| compound | symmetry | system | method | remark | result |
|---|---|---|---|---|---|
| pristine Mo(110) | - | C atom (bonded to 2 H, C and Zn) of intact adsorbed ZnEt2, coverage 0.89 per nm² | r2SCAN ΔSCF on r2SCAN+rVV10 geometries | not checked against measurements; at best metastable, as a reacted form is lower | core-level C 1s binding-energy shift (relative to C bonded to 2 H, C and Zn in gaseous ZnEt2, after adding the adsorbate-free surface's work function) -1.70 eV; initial-state part of the C 1s shift (relative to C bonded to 2 H, C and Zn in gaseous ZnEt2, after adding the adsorbate-free surface's work function) 0.82 eV; final-state (screening) part of the C 1s shift (relative to C bonded to 2 H, C and Zn in gaseous ZnEt2, after adding the adsorbate-free surface's work function) -2.52 eV |
| β-phase Si3N4(0001) with mixed surface termination, 6.0 NH2 plus 6.0 NH per nm² | - | etch step (*N)2(*NH)Si(NH2) + HF(g) → (*N)2SiF(NH2)···*NH2 (HF adding across the Si-N back bond (to *NH), with a neighbouring group of the surface as the proton's relay), 1.50 nm² cell | rev-vdW-DF2//r2SCAN+rVV10 | r2SCAN+rVV10 missed its lab check on barriers | activation barrier (from the adsorbed state) 1.33 eV; transition-state energy (relative to the separated reactants) 0.59 eV; reverse barrier 0.26 eV |
| Si(110), with one H on each top Si atom | - | recoil ejection of SiH from the surface, kick 25° from the outward normal at a random open azimuth to the group SiH as a whole, which has 3 Si-Si bonds to the surface and whose Si lies 1.22 Å below the highest atom, 1.25 nm² cell at 0 K | RPBE on r2SCAN geometries | the same calculation in r2SCAN missed its lab check on differences between elements' cohesive energies | frozen-atom removal energy (to take neutral SiH far away with every atom frozen) 6.56 eV |
| cyclo[CH(SiI2)CHCHCHCH] adsorbed on Si-terminated MnP-type RhSi(011) (axes b < a < c) | - | - | optB88-vdW//rev-vdW-DF2 | the same calculation in rev-vdW-DF2 missed its lab check | formation energy (against HI(g), SiH4(g), CH4(g) and H2(g)) 1.22 eV |
| a-InGaZnO4 | - | O atom (bonded to 3 In and 1 Ga; 3.58 Å from the defect) at an O vacancy (charge 0; the missing O was bonded to 1 In and 3 Zn; nearest metals Zn at 1.6 Å, In at 1.7 Å, Zn at 1.8 Å, Zn at 2.8 Å and Zn at 3.3 Å) | HSE06 on r2SCAN geometries | such values missed their lab check; a learned potential made the glass; includes a lasting rearrangement of the glass | quadrupole coupling C_Q of ¹⁷O -1.11 MHz |
| aqueous conversion of [Ce(C3H2O4)(OH)(H2O)6] (square antiprismatic, doublet, ligand bound by 1 carboxyl O) to [Ce(C3H2O4)(OH)(H2O)6] (dodecahedral, doublet, ligand bound by 1 carboxyl O) | - | ligand, in any protonation state: malonate | ωB97M-V/SMD//B3LYP-D4 with 12 explicit outer waters and a learned potential's vibrations | not checked against measurements; unsure by about 10 kJ/mol | standard Gibbs energy change at 25 °C 29.0 kJ/mol |
| Ta grain-boundary diffusion in fcc Cu along the Σ5 (310)[001] symmetric tilt boundary | - | - | GGA-PBEsol | the same calculation in r2SCAN missed its lab check | activation energy including any defect formation (along [001]) 1.84 eV; activation energy including any defect formation (along [1-30]) 2.18 eV; activation energy in the easiest direction minus the bulk's -0.13 eV; activation energy in the easiest direction minus the bulk's, plus the segregation energy -1.23 eV |
| Ru(0001)-p(2×2)-O (θ = 1/4, hcp sites) | - | surface O atom (bonded to 2 Ru, and to Si of the adsorbate; 0.6 Å above the adsorbate-free surface's top heavy atom) beside intact adsorbed SiCl2, coverage 0.99 per nm² | RPBE ΔSCF on r2SCAN+rVV10 geometries | its lab check passed, but had no case like this; a bond of the surface opens | core-level O 1s binding energy (from the Fermi level, calibrated to one measured line) 529.97 eV |
| gas-phase reaction CoF2 + H2 → CoHF + HF | - | - | ωB97M(2)//PBE0-D3(BJ) | not checked against measurements; the saddle lies below the separated products; oxidative addition wasn't searched | activation enthalpy at 298 K (one step, from separated reactants) 97.6 kJ/mol |
| sapphire (Al2O3) | - | C_Al, charge 0, spin 1/2, about C3 symmetry, nucleus: O with 3 Al at 1.76 to 1.86 Å, 2.63 Å from the atom with the most spin, mean of 3 alike | PBEsol on HSE06 geometries | - | isotropic ¹⁷O hyperfine coupling a -4.60 MHz; axial ¹⁷O hyperfine coupling b (A∥ = a + 2b) -2.47 MHz; quadrupole coupling eQVzz/h of ¹⁷O 3.13 MHz; net spin on the atom (in its Voronoi cell) 0.017 electrons |
| acetic acid adsorbed on amorphous SiO2 with 4.1 OH per nm² | - | coverage 0.69 per nm², intact | rev-vdW-DF2//r2SCAN+rVV10 | the same calculation in r2SCAN+rVV10 missed its lab check; one small patch, and a learned potential made the glass; the surface is metastable, as it has a lower form | adsorption energy (negative if bound) -1.05 eV |
| (-111)-oriented monoclinic HfO2 after surface hydroxylation (2.3 × 10¹⁴ terminal and 2.3 × 10¹⁴ bridging OH groups/cm²) | - | C atom (bonded to O and W, and to O of the surface) of intact adsorbed W(CO)6, coverage 0.76 per nm² | r2SCAN on r2SCAN+rVV10 geometries | a bond of the surface opens; less sure, as electrons probably drifted into a level that the hole pulls down | Bader charge of C (with the core hole, counting its charge) 0.36 e; adsorbate's gain of Bader electrons with the core hole (which overstates the charge transfer) 0.70 |
| gaseous TiI | - | name: titanium monoiodide | binary-encounter-Bethe (BEB) theory on Hartree-Fock orbitals with an ωB97M-V threshold | not checked against measurements; Hartree-Fock's electronic state may differ from DFT's | electron-impact ionization rate coefficient (Maxwellian electrons, kT = 2 eV) 1.4e-15 m³/s; electron-impact ionization rate coefficient (Maxwellian electrons, kT = 3 eV) 7.2e-15 m³/s; electron-impact ionization rate coefficient (Maxwellian electrons, kT = 5 eV) 3.1e-14 m³/s; electron-impact ionization rate coefficient (Maxwellian electrons, kT = 10 eV) 1.1e-13 m³/s |
| gaseous Mo(O2CH)2⁺ | - | cation of: bis(formato)molybdenum | ωB97M-V//ωB97X-D3(BJ) | - | ground-state spin multiplicity 4 |
| the Au vacancy on Al/Au-terminated fluorite AuAl2(110) | - | ideal cut | RPBE + transition-state theory with r2SCAN vibrations | the same calculation in r2SCAN missed its lab check on pure metals' adatoms; its lowest form is Al vacancy plus Al on Au's site; a lower path may exist; may depend on the cell's size; this ideal face wouldn't be stable in equilibrium | log10 of the defect's own diffusion coefficient in cm²/s at 300 °C (along [-110]) -10.1; log10 of the surface mass-transport diffusivity δD in cm³/s at 100 °C (along [-110], stoichiometric crystal) -33.9; log10 of the surface mass-transport diffusivity δD in cm³/s at 300 °C (along [-110], stoichiometric crystal) -25.1; log10 of the surface mass-transport diffusivity δD in cm³/s at 400 °C (along [-110], stoichiometric crystal) -22.7 |
| otherwise H-covered 4H-SiC(0001) | - | reaction SiHCl(g) → SiHCl* (addition to dangling bonds; one Si atom bonds to the bare site) at a bare Si atom, a neighbouring Si bears H, 0.98 nm² cell | r2SCAN+rVV10 | - | zero-point correction to the reaction energy (from the separated reactants to the product) 0.08 eV |
| gaseous V(OMe)3 | - | name: trimethoxovanadium | ωB97M-V//ωB97X-D3(BJ) | - | ground-state spin multiplicity 3 |
| Ta | Im-3m, No. 229 | In_Ta | r2SCAN + defect scattering theory | - | residual resistivity in the dilute limit 6.29 μΩ cm per at.% |
| the reaction Ir(hfac)(CO)2* + H* → Ir(CO)2* + Hhfac* on Ir(111) | - | Hhfac: hexafluoroacetylacetone (enol), hfac: hexafluoroacetylacetonate | rev-vdW-DF2 | the saddle is only one stage's, and another may be higher; DFT didn't follow the whole path | Ir-O distance in the transition state (breaking bond) 2.23 Å; O-H distance in the transition state (forming bond) 1.45 Å; magnitude of the transition state's imaginary frequency (rigid slab) 858 cm-1; net Bader charge on the adsorbate in the transition state -0.58 e; zero-point correction to the forward barrier -0.06 eV |
| MoZn7 | Fm-3m, No. 225 | - | optB88-vdW//rev-vdW-DF2 | not checked against measurements | harmonic enthalpy of formation at 298 K -0.013 eV/atom |
| host Zr-O bond close to the interface of an amorphous ZrO2 film on amorphous SiO2 | - | 2.1 Å into the amorphous ZrO2 from interface 1, total charge 0, reaction: Zr-O + H2O → Zr-OH + H-O | RPBE + transition-state theory with a kT/h prefactor | one path at one site in one model; the bonds that change differ from those named; an end point may not be fully relaxed; may include a change elsewhere in the stack; more than one step, with one saddle converged; not checked against measurements | log10 of the zero-point-corrected forward rate per second (at 125 °C) -6.0; log10 of the zero-point-corrected forward rate per second (at 400 °C) 2.0 |
| α-GaN | - | Ga_i, net spin 0 μB at charge +3 and 1 μB at charge +2 | HSE06 hybrid DFT | from an extrapolated curve; such values missed their lab check | relaxation energy (charge +2, from the geometry of charge +3) 0.82 eV; Huang Rhys factor (charge +2, from the geometry of charge +3) 26 |
| gas-phase reaction NbCl5(NMe3) → NbCl5 + NMe3 | - | - | a collision-limit estimate on PBE0-D3(BJ) | not checked against measurements | log10 of an upper bound on the high-pressure rate constant in s⁻¹ (200 °C) 10.0; log10 of an upper bound on the high-pressure rate constant in s⁻¹ (300 °C) 11.5; log10 of an upper bound on the high-pressure rate constant in s⁻¹ (400 °C) 12.6 |
| CH3CCH adsorbed on Sc/Si-terminated ScSi(010) (axes c < a < b) | - | - | optB88-vdW//rev-vdW-DF2 | the same calculation in rev-vdW-DF2 missed its lab check on binding energies | harmonic free energy of adsorption at 10 Pa (200 °C) -0.50 eV; harmonic free energy of adsorption at 10 Pa (300 °C) -0.23 eV; harmonic free energy of adsorption at 10 Pa (400 °C) 0.04 eV |